## C dangling bond (backed by three C, a C on a Si site of the top layer) with added S near the interface of SiO2 on the polar faces of 4H-SiC (model 4), 1.1 Å from the SiO2/4H-SiC(0001) Si-face interface (interface 1), on the 4H-SiC side
TASK results
remark: one site in one model; a lower structure may be missing; its depth differs with its charge; the same calculation in HSE06 missed its lab check
Et − Ev (0/-1), 4H-SiC: 1.69 eV

## niobium mononitride (NbN) in P-6m2, In_i defect
r²SCAN results
remark: not checked against measurements; it pushes an atom of Nb off its site
solution energy of In relative to bulk In: 14.06 eV

## a-In–Ga–Zn–O with cation ratio In:Ga:Zn = 2:3:1, Ga atom (neighbours O at 1.75, 1.78 and 1.83 Å; nearest metal Ga at 3.16 Å; 2.06 Å from the defect) at an O vacancy (charge +2; the missing O was bonded to 2 In and 1 Ga; nearest metals In at 1.7 Å, Ga at 2.1 Å, In at 2.5 Å, Ga at 2.8 Å and Zn at 3.0 Å)
r2SCAN ΔSCF results
remark: not checked against measurements; a learned potential made the glass; includes a lasting rearrangement of the glass; without the cell's charged background, about 0.2 eV higher per unit of positive charge
gallium 2p core-level binding energy minus its mean value in the film without defects: 1.05 eV

## titanium monosilicide (TiSi) in Pnma, freestanding 0.48-nm-diameter nanowire oriented along the [001] direction, 6 atoms per unit cell, composition Ti3Si3
r²SCAN results
remark: partly reconstructed from the ideal cut; magnetic here, unlike the bulk, perhaps spuriously
average relaxation-induced bond strain with respect to the ideal as-cut geometry: -0.6 %

## gallium(III) nitride (GaN), N_i-Mn_Ga complex, charge +1, spin 2, about Cs symmetry, nucleus: N with 1 N at 1.27 Å, 1 Mn at 1.83 Å and 1 Ga at 1.89 Å, part of the defect, 1.83 Å from the atom with the most spin
HSE06 results
remark: a state with opposed spins is lower; not HSE06's ground state
l = 1 component of the spin population in the atom's PAW sphere: 0.213 electrons

## a-In–Ga–Zn–O with cation ratio In:Ga:Zn = 2:1:2, O atom (bonded to 2 In and 1 Zn; 3.13 Å from the defect) at an O vacancy (charge 0; the missing O was bonded to 3 In and 1 Zn; nearest metals In at 1.7 Å, Zn at 1.8 Å, In at 2.1 Å, In at 2.6 Å and Zn at 3.5 Å)
HSE06 on r2SCAN geometries results
remark: such values missed their lab check; a learned potential made the glass
¹⁷O quadrupole coupling constant (C_Q): 3.37 MHz

## the reaction MoO2Cl2* → MoO2Cl* + Cl* on Mo(110) precovered with 14.3 Al per nm², 1.12 nm² cell
rev-vdW-DF2 results
remark: this method missed its lab check on clean surfaces' barriers; it may split as it lands
intrinsic activation energy of the surface step, from the adsorbed reactant: 0.23 eV

## clean (110)-oriented GaAs surface, reaction AsH2C(CH3)3(g) → AsHC(CH3)3* + H* (dissociative adsorption; AsHC(CH3)3 goes to the Ga atom and H to the As atom) at two bonded surface atoms (bare Ga and bare As), 1.35 nm² slab cell
ωB97M-V//r2SCAN+rVV10 results
remark: r2SCAN+rVV10 missed its lab check on barriers
activation barrier relative to the adsorbed state: 1.56 eV
ETS relative to separated reactants: 0.51 eV
reverse activation energy: 1.37 eV

## a-In–Ga–Zn–O with cation ratio In:Ga:Zn = 4:1:1, O atom (bonded to 4 In; 3.49 Å from the defect) at interstitial H (charge -1; as a hydroxyl; nearest metals Zn at 2.5 Å, In at 2.5 Å, In at 2.7 Å, In at 2.8 Å and In at 3.0 Å)
r²SCAN results
remark: such values missed their lab check; a learned potential made the glass; metals trap two of the electrons, and in HSE06 such forms are almost never as stable as charge +1; includes a lasting rearrangement of the glass
¹⁷O quadrupole coupling constant (C_Q): 2.96 MHz
quadrupolar asymmetry parameter ηQ: 0.08

## a-In–Ga–Zn–O with cation ratio In:Ga:Zn = 1:1:4, Zn atom (bonded to 5 O; 2.43 Å from the defect) at interstitial H (charge +1; as a hydroxyl; nearest metals Zn at 2.4 Å, Zn at 2.4 Å, Zn at 2.4 Å, Zn at 2.6 Å and In at 2.7 Å)
HSE06 on r2SCAN geometries results
remark: such values missed their lab check; a learned potential made the glass; includes a lasting rearrangement of the glass
⁶⁷Zn quadrupole coupling C_Q (eQV_zz/h): 22.3 MHz

## a-In–Ga–Zn–O with cation ratio In:Ga:Zn = 2:1:3, Zn atom (neighbours O at 1.88, 1.89 and 1.91 Å; nearest metal Ga at 3.20 Å; 2.55 Å from the defect) at an O vacancy (charge +2; the missing O was bonded to 1 Ga and 3 Zn; nearest metals Zn at 2.3 Å, Zn at 2.4 Å, Zn at 2.6 Å, Ga at 3.0 Å and Zn at 3.4 Å)
r2SCAN ΔSCF results
remark: not checked against measurements; a learned potential made the glass; without the cell's charged background, about 0.2 eV higher per unit of positive charge
zinc 2p core-level binding energy minus its mean value in the film without defects: 0.75 eV

## baddeleyite-type hafnium dioxide, Cu_i-Sr_Hf complex, charge 0, spin 1/2, about C1 symmetry, nucleus: Hf with 7 O at 2.04 to 2.29 Å, 3.77 Å from the atom with the most spin
HSE06 results
remark: hardly checked against measurements for such a metal; the isotropic part lacks core polarization
smallest-magnitude principal value of the ¹⁷⁷Hf hyperfine tensor: 3.48 MHz
hafnium-177 hyperfine interaction tensor eigenvalue with the middle absolute value: 3.51 MHz
¹⁷⁷Hf principal hyperfine coupling constant (largest in magnitude): 6.17 MHz